| Crystal | Space group | Functional | Theoretical E_gap [eV] |
|---|---|---|---|
| CuZn2GaTe4 | I-42m | DD-r2SCANH with spin-orbit coupling | 1.50 |